Calculated properties

interface between a-Ga2O3 and 3C-SiC by r2SCAN with hybrid band edges (remark: a learned potential made the glass; this method failed its lab check) → conduction band offset of Ga2O3 with respect to 3C-SiC -0.382 eV, valence band offset of 3C-SiC with respect to Ga2O3 2.847 eV [lab value: the interface of SiC with Ga2O3 (amorphous): conduction band offset = 0.89 eV (SiC's edge is the higher, amorphous Ga2O3 with 6H-SiC, by PVD, XPS Kraut method), valence band offset = 2.8 eV (SiC's edge is the higher, amorphous Ga2O3 with 6H-SiC, by PVD, XPS Kraut method)]
ScNi2 on top of Si(111) by r2SCAN with HSE06 band edges (remark: this method failed its lab check) → ΦBn 0.36 eV, ΦBp 0.76 eV
YCo5 on top of 6H-SiC(0001) by r2SCAN with HSE06 band edges (remark: this method failed its lab check) → ΦBn 1.08 eV, ΦBp 1.83 eV
interface between a-In0.7La0.3O1.5 and 4H-SiC by r2SCAN with hybrid band edges (remark: a learned potential made the glass; this method failed a lab check: barrier for electrons) → conduction band offset of In0.7La0.3O1.5 with respect to 4H-SiC -1.782 eV
HfN(100)/1L WSe2 by r2SCAN+rVV10 with HSE06 band edges (remark: this method failed a lab check: a barrier's change between two contacts, against spectra) → ΦBn 0.494 eV, ΦBp 1.255 eV
Pm-3m CuAu3(110) on Fd-3m MgAl2O4(110) by r2SCAN+rVV10 with HSE06 band edges (remark: this method failed a lab check: a barrier's change between two metals on one substrate) → ΦBn 3.76 eV, ΦBp 3.51 eV
Au(111) on YOF(0001) (rhombohedral oxyfluoride structure) by r2SCAN+rVV10 with HSE06 band edges → ΦBn 4.00 eV
orthorhombic ZnSiN2(010) covered by cubic NiSi2(110) by r2SCAN+rVV10 with HSE06 band edges (remark: this method failed a lab check: a barrier's change between two metals on one substrate) → ΦBn 2.01 eV, ΦBp 2.87 eV